crystal  system  theory  remark  mean ICOHP of the intact back bonds to Pt before the modification (surface Pt bonded to 2 H of the added atoms) [eV]  mean ICOHP of the intact back bonds to Pt after the modification (surface Pt bonded to 2 H of the added atoms) [eV]
Pt(111) + 30.0 H/nm² (adsorbed on the bare surface)  0.80 nm² cell  r2SCAN+rVV10  a rebuilt layer, which a real surface needn't reach; from a provisional projection; r2SCAN+rVV10's magnetism here may be an artefact  -1.07  -1.05